Simulation summary

DFT-r2SCAN run on Cu3Au-type Pt3Cd finished: formation enthalpy = -0.24 eV/atom
r²SCAN+rVV10, for the best-conducting or the mean polarisation run on RbTlCl [Cmcm] finished: lowest plasmon excitation energy (polarization-averaged or polarized along the best-conducting direction) = 3.66 eV
r²SCAN+rVV10 run on antimony(III) fluoride [#11] finished: net magnetic moment μ = 0.00 Bohr magnetons per atom
DFT-r2SCAN run on Li3H2 [#166] finished: optical transmission window width above the lowest-energy plasmon = 0.69 eV, spectral bandwidth of optical hyperbolicity = 1.01 eV, C*ab = 46, CIE 1976 lightness (L*) = 49, CIE a* = 43, colour coordinate b* = 18
DFT-r2SCAN run on Zr2CoRu [#225] finished: formation enthalpy = -0.49 eV/atom
a learned potential, quasi-harmonic to first order, on a structure that the potential relaxed and DFT didn't run on LiCu4P2 [#136] finished: orientationally averaged coefficient of linear thermal expansion α at 300 K from a machine-learned interatomic potential = 16.2 10⁻⁶/K, Grüneisen γ (300 K, ML potential) = 1.75, (∂P/∂T)_V at 300 K from a machine-learned interatomic potential = 4.90 MPa/K, lattice thermal expansion coefficient (1/a)(da/dT) at 300 K with an ML potential = 6.3 10⁻⁶/K, b-axis CTE at 300 K (ML potential) = 6.3 10⁻⁶/K, MLIP-predicted c-axis CTE at 300 K = 36.1 10⁻⁶/K
DFT-r2SCAN run on zirconium monohydride [#129] finished: net magnetic moment μ = 0.00 Bohr magnetons per atom
r²SCAN+rVV10 run on Sn6Nb5Se16 [#5] finished: max. atomic moment = 0.52 μB, saturation magnetic polarisation Js = 0.00 T, Fermi-level spin polarization magnitude = 0.0 %, energy change from FM to the most stable non-FM ordering = -9 meV per magnetic atom
DFT-r2SCAN run on cuprostibite (dicopper antimonide) finished: electrical resistivity at 300 K = 9.5 μΩ·cm
DFT-r2SCAN run on PtGeS [Pca21] finished: Debye-averaged speed of sound = 3.30 km/s, longitudinal sound velocity along the fastest direction = 5.63 km/s, minimum sound velocity over all directions = 2.68 km/s, Zac (polycrystalline) = 50.4 MRayl, κ_min (Cahill, 300 K) = 0.85 W/(m K)
DFT-HSE06 run on CsPbPO4 [#62] finished: theoretical minimum vertical gap between the valence and conduction bands = 5.36 eV
DFT-r2SCAN run on AgTiO(BO3) [#174] finished: atomic volume = 11.8 Å³ per atom